crystal & symmetry & system & method & remark & log10 of the solubility in F atoms per host atom (100 °C) & log10 of the solubility in F atoms per host atom (400 °C) & log10 of the solubility in F atoms per host atom (800 °C) \\
\hline
Zr & P6_3/mmc & F at an interstitial site, HF/H2 atmosphere at 1 bar per gas, in the absence of compound formation & RPBE on rescaled r2SCAN geometries & not checked against measurements; beyond the dilute limit, so only a formal value & 4.4 & 0.5 & -1.3 \\